Calculations on an O atom (neighbours Zn at 1.93 Å (which has 4 O), Zn at 1.98 Å (4 O), Zn at 1.99 Å (3 O), Zn at 2.23 Å (4 O); 3.94 Å from the defect) at an O vacancy (charge +2; the missing O was bonded to 4 Zn; nearest metals Zn at 2.0 Å, Zn at 2.2 Å, Zn at 2.6 Å, Zn at 2.9 Å and Zn at 3.3 Å) in amorphous Ga-Zn oxide (Ga:Zn = 1:5) with DFT-r2SCAN (remark: not checked against measurements; a learned potential made the glass; without the cell's charged background, about 0.2 eV higher per unit of positive charge; with the core hole its sign may differ) yield an initial-state O 1s binding-energy shift (relative to its element's mean in the defect-free film) of 0.53 eV and an initial-state O 1s binding-energy shift (relative to the same atom without the defect) of 0.82 eV.